Task: estimate the PBEsol result for the close-packed ledges of alternating A and B character on the (0001) surface plane of hexagonal Ti in P6$_3$/mmc (average of the two alternating single-layer steps on the unreconstructed stepped (0 1 $\bar{1}$ 11) surface with 13.8 Å wide terraces) (remark: the same calculation in r2SCAN+rVV10 missed its lab check).
Answer: step formation energy E$_{step}$ per unit cell along the step 231 meV and step formation energy β per unit length 79.5 meV/Å

Q: What does LAK on r²SCAN geometries give for an O atom (bonded to 2 In and 2 Ga; 2.91 Å from the defect) at an O vacancy holding one H (charge -1; as H on metal; the missing O was bonded to 1 In and 2 Ga; nearest metals Ga at 1.7 Å, Ga at 1.9 Å, In at 1.9 Å, In at 3.2 Å and In at 3.3 Å) in amorphous indium gallium oxide with an atomic In:Ga ratio of 2:1 (remark: such values missed their lab check; a learned potential made the glass; it may ionize in a larger cell; metals trap two of the electrons, and in HSE06 such forms are almost never as stable as charge +1)?
A: The electric quadrupole coupling constant C_Q of the O-17 nucleus is 1.78 MHz.

Q: What does binary-encounter-Bethe (BEB) theory on G0W0 levels//ωB97X-D3(BJ) give for gaseous SiHMeCl (name: chlorohydrido(methyl)silicon) (remark: not checked against measurements)?
A: The electron-impact ionisation rate coefficient for Maxwellian electrons at kT = 2 eV is 3.4e-16 m³/s, the electron-impact ionisation rate coefficient for Maxwellian electrons at kT = 3 eV is 2.5e-15 m³/s, the electron-impact ionisation rate coefficient for Maxwellian electrons at kT = 5 eV is 1.6e-14 m³/s and the electron-impact ionisation rate coefficient for Maxwellian electrons at kT = 10 eV is 7.9e-14 m³/s.

Q: What does LDA on r²SCAN+rVV10 geometries give for a short-circuited capacitor of tetragonal P4mm BaTiO$_3$ (001) between a SrO-terminated SrRuO$_3$(001) bottom electrode and an Ag(001) top electrode (N = 17 cation planes, TiO$_2$ termination, cubic-perovskite SrRuO$_3$ and fcc Ag strained into registry with the film, abrupt monodomain model, down-polarized) (remark: the same calculation in HSE06 missed its lab check; sensitive to spin; carriers spilled into the film in r2SCAN+rVV10, so barriers and fields reflect a pinned band edge, not the interface)?
A: The electron injection barrier at the electrode from which the polarization points away is -0.08 eV, the electron barrier height for polarization directed toward the interface is 0.00 eV, the hole SBH at the interface on the tail side of the polarization vector is 1.86 eV and the hole barrier Φ$_h$ at the interface with positive bound polarization charge is 1.78 eV.

Task: estimate the HISS result for Cl on O's site in amorphous In-Ga-Zn oxide (In:Ga:Zn = 10:1:1) (at an O site originally bonded to In at 2.01 Å, In at 2.12 Å, In at 2.14 Å, Fermi level at the conduction band minimum, against ½Cl2 and ½O2) (remark: a learned potential made the glass; not checked against measurements; one site in one model; includes a lasting rearrangement of the glass).
Answer: E$_f$ (q = +1) 1.34 eV

Q: What does HSE06 on r²SCAN geometries give for interstitially incorporated Zn in amorphous Na$_2$Si$_2$O$_5$ (defect charge +2, ensemble average over cells) (remark: not checked against measurements; a learned potential made the glass; a lower path may be missing)?
A: The migration barrier over 10 Å from the lowest-energy site is 1.81 eV.

Q: What does HSE06 give for Ir incorporated on the Al sublattice (IrAl) in wurtzite AlN in P6$_3$mc (overall spin moment 3 μB when the defect charge is -1, 2 μB when it is -2) (remark: such values missed their lab check)?
A: The Franck–Condon energy E$_{FC}$ in final charge state -1, from the ground-state geometry of initial charge state -2 is 0.99 eV, the electron–phonon coupling strength (Huang–Rhys factor) in charge state -1, from the geometry of charge state -2 is 56, the effective vibrational energy ħΩ of the charge -1 state along the -1/-2 configuration coordinate is 14 meV, the Franck–Condon energy E$_{FC}$ in final charge state -2, from the ground-state geometry of initial charge state -1 is 0.90 eV, the electron–phonon coupling strength (Huang–Rhys factor) in charge state -2, from the geometry of charge state -1 is 40 and the effective vibrational energy ħΩ of the charge -2 state along the -1/-2 configuration coordinate is 18 meV.

Task: estimate the HSE06 result for a gallium vacancy near the interface of Al$_2$O$_3$ with the (0001) surface of GaN (distance from interface 1 0.8 Å, within GaN, (0001) Ga-face in contact with Al$_2$O$_3$) (remark: one site in one model; a metastable level; the defect moves or rebonds away from this site; includes a wider rearrangement of the stack; this method missed its lab check).
Answer: +2/+1 CTL relative to the GaN VBM 1.95 eV

Q: What does r²SCAN+rVV10 give for a single Co adatom on bare rutile TiO2(110) (remark: this method missed its lab check on metal adatoms; may depend on the cell and k-mesh; depends on the slab's thickness; one such structure, met by chance)?
A: The adsorption energy of the atom from vacuum, after it has incorporated into or reconstructed the surface is -3.368 eV.

Q: What does r²SCAN ΔSCF on r²SCAN+rVV10 geometries give for a C atom (in C2H5; bonded to 3 H and C) of the adsorbed product of the step Ge-H* + ZnEt2 → Ge-Et* + ZnHEt on Ge(100)-(2×1), with one H on each dimer atom (coverage 0.78 per nm²) (remark: not checked against measurements; the product may have lower forms)?
A: The C 1s binding energy shift vs. C bonded to 3 H and C in gas-phase DEZ is -1.05 eV, the initial-state part of the C 1s shift (relative to C bonded to 3 H and C in gaseous ZnEt2) is 0.63 eV and the final-state (screening) component of the C 1s core-level shift relative to C bonded to 3 H and one C neighbour in gaseous diethylzinc is -1.68 eV.

Q: What does HSE06 ΔSCF on r²SCAN geometries give for an O atom (neighbours Ga at 1.88 Å (which has 4 O), Zn at 1.93 Å (4 O), Zn at 2.09 Å (4 O), Zn at 2.10 Å (4 O); 1.54 Å from the defect) at an O vacancy (charge +2; the missing O was bonded to 1 Ga and 3 Zn; nearest metals Zn at 1.8 Å, Zn at 2.1 Å, Zn at 2.3 Å, Ga at 2.5 Å and Zn at 3.2 Å) in amorphous gallium zinc oxide with an atomic Ga:Zn ratio of 1:5 (remark: not checked against measurements; a learned potential made the glass; without the cell's charged background, about 0.2 eV higher per unit of positive charge)?
A: The O 1s XPS binding energy shift vs. the mean over O atoms in the defect-free film is 0.66 eV.

Q: What does r²SCAN give for an O atom (bonded to 1 In, 1 Ga and 2 Zn; to 1 Ga and 2 Zn without the defect; 2.92 Å from the defect) at an O vacancy holding two H (charge +2; as one H on metal and a hydroxyl; the missing O was bonded to 2 In and 2 Zn; nearest metals In at 1.9 Å, Zn at 2.1 Å, Zn at 2.2 Å, In at 2.6 Å and Zn at 3.7 Å) in amorphous InGaZnO_x (In/Ga/Zn molar ratio 5/1/3) (remark: not checked against measurements; a learned potential made the glass; without the cell's charged background, about 0.2 eV higher per unit of positive charge; with the core hole its sign may differ)?
A: The initial-state O 1s core-level binding energy shift relative to the O average in the defect-free film is 0.70 eV and the initial-state chemical shift of the O 1s XPS binding energy from the same atom's defect-free value is 0.24 eV.